DFT results

According to r2SCAN ΔSCF, an In atom (with a share of the trapped electrons; neighbours O at 2.14, 2.17, 2.23 and 2.61 Å; nearest metal Zn at 2.66 Å; 2.4 Å from the defect) at interstitial H (charge -1; as a hydroxyl; nearest metals Ga at 2.3 Å, In at 2.4 Å, Ga at 2.6 Å, Zn at 2.6 Å and In at 2.6 Å) in amorphous multicomponent oxide with In, Ga and Zn cations in a mole ratio of 1:2:1 (remark: not checked against measurements; a learned potential made the glass; metals trap two of the electrons, and in HSE06 such forms are almost never as stable as charge +1; includes a lasting rearrangement of the glass; without the cell's charged background, about 0.2 eV higher per unit of positive charge) has an In 3d core-level binding energy shift relative to the In average in the defect-free film of -0.45 eV. According to rev-vdW-DF2, the reaction cyclo[CCCH2CH2CCCH2CH]* → CCH2CH2CCCH2CHC* on Ir(111) has a stretched C–C distance of the dissociating bond in the transition state of 1.93 Å, an imaginary frequency of the transition state (magnitude, rigid slab) of 586 1/cm, a net Bader charge of the adsorbate at the transition state of -0.68 e and a ΔE_ZPE‡ for the forward reaction of -0.07 eV. At the r2SCAN+rVV10 level, H adatom on freestanding monolayer 1T-HfSe₂ (remark: a shallow level, mostly set by the cell's size; depends on the cell's size; one charge is never the lowest in HSE06 (negative U); such values missed their lab check) shows a (+1/0) thermodynamic transition level above the valence band edge of 0.73 eV, a donor ionization energy (+1/0) of 0.22 eV and a (+1/0) transition level referenced to vacuum of -5.16 eV. According to one-shot HSE06 on r2SCAN+rVV10 orbitals and geometries, a free-standing HfO₂ slab (parent phase: monoclinic P21/c, orientation: (-111), cation layers: 6) (bare, doped with 1 Ta for Hf and 1 N for O per 44 Å² cell, dopants in the outermost cation layer) (remark: the same calculation in r2SCAN+rVV10 missed its lab check) has a segregation energy from the film's middle (negative if favorable) of -0.457 eV per Ta.